compound, symmetry, functional, remark, result
C16H8Cl2N6NiO4, P-1, hybrid DFT (HSE06), -, clamped-ion dielectric permittivity ε(∞) 3.38; optical index n 1.84; birefringence Δn 0.488; electronic zero-frequency reflectivity R(0) 0.087; electronic polarisability 39.3 Å³ per formula unit
Cu2H3KO10Se2, C2/m, r²SCAN and HSE06, has imaginary modes, clamped-ion dielectric permittivity ε(∞) 2.96; optical index n 1.72; birefringence Δn 0.072; electronic zero-frequency reflectivity R(0) 0.070; electronic polarisability 19.3 Å³ per formula unit; highest polar longitudinal optical phonon frequency 3573 cm^-1
MnCrF5, C2/c, hybrid DFT (HSE06), -, clamped-ion dielectric permittivity ε(∞) 2.42; optical index n 1.56; birefringence Δn 0.083; electronic zero-frequency reflectivity R(0) 0.047; electronic polarisability 6.94 Å³ per formula unit
Sr2B2O5, P-1, hybrid DFT (HSE06), -, clamped-ion dielectric permittivity ε(∞) 2.60; optical index n 1.61; birefringence Δn 0.085; electronic zero-frequency reflectivity R(0) 0.055; electronic polarisability 10.5 Å³ per formula unit
SiP2S6, R3, hybrid DFT (HSE06), -, clamped-ion dielectric permittivity ε(∞) 6.08; optical index n 2.47; birefringence Δn 0.573; electronic zero-frequency reflectivity R(0) 0.179; electronic polarisability 27.7 Å³ per formula unit
HgO2Zn, R-3m, DFT (r2SCAN), -, clamped-ion dielectric permittivity ε(∞) 6.13; lattice contribution to the static dielectric constant 4.98; optical index n 2.48; birefringence Δn 0.375; electronic zero-frequency reflectivity R(0) 0.180; electronic polarisability 8.10 Å³ per formula unit
InMg2N4Nb, Pmn2_1, hybrid DFT (HSE06), -, clamped-ion dielectric permittivity ε(∞) 5.22; optical index n 2.28; birefringence Δn 0.182; electronic zero-frequency reflectivity R(0) 0.153; electronic polarisability 15.3 Å³ per formula unit
LaTaON2 (lanthanum tantalum oxynitride), P2_1/c, hybrid DFT (HSE06), -, clamped-ion dielectric permittivity ε(∞) 7.97; optical index n 2.82; birefringence Δn 0.338; electronic zero-frequency reflectivity R(0) 0.227; electronic polarisability 11.0 Å³ per formula unit
AlSe2Tl, I4/mcm, r²SCAN and r²SCAN+rVV10, -, clamped-ion dielectric permittivity ε(∞) 7.62; lattice contribution to the static dielectric constant 20.8; optical index n 2.76; birefringence Δn 0.105; electronic zero-frequency reflectivity R(0) 0.219; electronic polarisability 17.0 Å³ per formula unit
hexagonal perovskite Ba5Nb4O15, -, DFT (r2SCAN), -, clamped-ion dielectric permittivity ε(∞) 4.64; lattice contribution to the static dielectric constant 68.7; optical index n 2.15; birefringence Δn 0.131; electronic zero-frequency reflectivity R(0) 0.134; electronic polarisability 45.2 Å³ per formula unit
Ba2Ta2O7, Cmcm, hybrid DFT (HSE06), -, clamped-ion dielectric permittivity ε(∞) 4.08; optical index n 2.02; birefringence Δn 0.111; electronic zero-frequency reflectivity R(0) 0.114; electronic polarisability 19.7 Å³ per formula unit
CrGaO6Ta, P4_2nm, r²SCAN+U and HSE06, has imaginary modes, clamped-ion dielectric permittivity ε(∞) 5.83; optical index n 2.41; birefringence Δn 0.015; electronic zero-frequency reflectivity R(0) 0.172; electronic polarisability 13.7 Å³ per formula unit; highest polar longitudinal optical phonon frequency 840 cm^-1
perovskite O3RbU, -, r²SCAN+U and HSE06, -, clamped-ion dielectric permittivity ε(∞) 4.26; lattice contribution to the static dielectric constant 13.5; optical index n 2.06; birefringence Δn 0.000; electronic zero-frequency reflectivity R(0) 0.121; electronic polarisability 10.1 Å³ per formula unit
CaLaMgNbO6, Cm, hybrid DFT (HSE06), -, clamped-ion dielectric permittivity ε(∞) 4.12; optical index n 2.03; birefringence Δn 0.036; electronic zero-frequency reflectivity R(0) 0.115; electronic polarisability 15.0 Å³ per formula unit
V2O4F, Cc, r²SCAN+U and HSE06, -, clamped-ion dielectric permittivity ε(∞) 3.77; optical index n 1.94; birefringence Δn 0.191; electronic zero-frequency reflectivity R(0) 0.103; electronic polarisability 11.4 Å³ per formula unit; highest polar longitudinal optical phonon frequency 1044 cm^-1
Ca3Ga2P4, Pnnm, hybrid DFT (HSE06), -, clamped-ion dielectric permittivity ε(∞) 8.34; optical index n 2.89; birefringence Δn 0.141; electronic zero-frequency reflectivity R(0) 0.236; electronic polarisability 33.7 Å³ per formula unit
WO2(TeO3), Cc, DFT (r2SCAN), -, clamped-ion dielectric permittivity ε(∞) 5.07; lattice contribution to the static dielectric constant 13.8; optical index n 2.25; birefringence Δn 0.208; electronic zero-frequency reflectivity R(0) 0.148; electronic polarisability 13.6 Å³ per formula unit
AgBa2F8, Immm, hybrid DFT (HSE06), -, clamped-ion dielectric permittivity ε(∞) 2.87; optical index n 1.69; birefringence Δn 0.318; electronic zero-frequency reflectivity R(0) 0.066; electronic polarisability 15.5 Å³ per formula unit
Fe(SO4)F (iron fluorosulfate), C2/c, hybrid DFT (HSE06), -, clamped-ion dielectric permittivity ε(∞) 3.14; optical index n 1.77; birefringence Δn 0.096; electronic zero-frequency reflectivity R(0) 0.078; electronic polarisability 8.25 Å³ per formula unit
Ca2AgF6, P-1, hybrid DFT (HSE06), -, clamped-ion dielectric permittivity ε(∞) 2.47; optical index n 1.57; birefringence Δn 0.183; electronic zero-frequency reflectivity R(0) 0.049; electronic polarisability 9.61 Å³ per formula unit
BiSe2 (bismuth diselenide), C2/m, r²SCAN and r²SCAN+rVV10, -, clamped-ion dielectric permittivity ε(∞) 15.8; lattice contribution to the static dielectric constant 37.9; optical index n 3.97; birefringence Δn 0.557; electronic zero-frequency reflectivity R(0) 0.358; electronic polarisability 17.0 Å³ per formula unit
Ag2MgZr2F14, C2/m, r²SCAN and HSE06, -, clamped-ion dielectric permittivity ε(∞) 2.56; lattice contribution to the static dielectric constant 5.32; optical index n 1.60; birefringence Δn 0.211; electronic zero-frequency reflectivity R(0) 0.053; electronic polarisability 22.2 Å³ per formula unit
FeGa3, P42/mnm, DFT (r2SCAN), -, clamped-ion dielectric permittivity ε(∞) 22.3; lattice contribution to the static dielectric constant 17.4; optical index n 4.72; birefringence Δn 0.015; electronic zero-frequency reflectivity R(0) 0.423; electronic polarisability 13.0 Å³ per formula unit
Cu3In2O16P4, P2_1/c, r²SCAN and HSE06, -, clamped-ion dielectric permittivity ε(∞) 3.04; lattice contribution to the static dielectric constant 4.16; optical index n 1.74; birefringence Δn 0.057; electronic zero-frequency reflectivity R(0) 0.074; electronic polarisability 28.7 Å³ per formula unit